{"formula": "Li3NdSb2", "sg": "P-3m1", "xc": "PBEsol, harmonic", "mean force constant of Sb by PBEsol [N/m]": 90}
{"formula": "PrPtSb", "sg": "P63mc", "xc": "PBEsol, harmonic", "mean force constant of Sb by PBEsol [N/m]": 158}
{"formula": "DyPdSb", "sg": "P63mc", "xc": "PBEsol, harmonic", "mean force constant of Sb by PBEsol [N/m]": 144}